First-principles data

Crystal, Case, Functional, Remark, log10(rate on O-covered Ru / rate on HfO₂) at 150 °C, log10(rate on O-covered Ru / rate on HfO₂) at 250 °C
"Ru(0001), with a quarter layer of O in hcp hollows (2×2) versus amorphous HfO2 with 6.7 OH per nm²", "initial uptake of tetrakis(tert-butoxo)hafnium with no inhibitor, precursor at 10 Pa", transition-state theory on rev-vdW-DF2//r2SCAN+rVV10 (no better than guessing on published processes), "this method missed its lab check on sticking probabilities; first steps on ideal surfaces, not a film's selectivity; one patch of a glass that a learned potential made; this approach missed its lab check on selectivity; uptake on O-covered Ru may be too high", 0.0, -0.4